Sc2Cu2GeSn (No. 156) by rMS-RPBEl => cell volume per atom 18 A^3/atom
Na3WO3F3 (No. 146), -1.2% [0001] uniaxial strain by DD-PBE0 => calculated electronic band gap 8.6 eV
Li6S2Se (No. 139) by DFT-r2SCAN (remark: doubtful) => average electron effective mass 0.39 mₑ
PbO2 (No. 12) by DFT-r2SCAN => lattice parameter a 15.59 Å, length of lattice vector b 3.396 Å, c 5.021 Å, volumetric mass density 9.005 g/cc, average nearest-neighbor distance 2.164 Å, angle between the a and c axes of the conventional cell 95.06 degrees [experiment: PbO2 (P42/mnm): density 9.4 g/cm³ (298 K)]
CaRu2GeAs (No. 107), lattice parameters set to SrRu2GeAs values by r²SCAN+SOC => D(E) averaged from about 0.2 eV below to about 0.2 eV above EF 0.528 states/eV per atom
Ti3Cu (No. 223), lattice parameters set to Ti3Au values by DFT-r2SCAN => D(E) averaged from about 0.2 eV below to about 0.2 eV above EF 1.198 states/eV per atom
Hg2ZnSe3 (P3m1), at 2 GPa by Stillinger-Weber (force field) => lowest zone-center optical phonon frequency (negative if imaginary) 39.39 1/cm
Ba2ZrTiO6 (Fm-3m) by DFT-r2SCAN => cell volume per atom 14 A^3/atom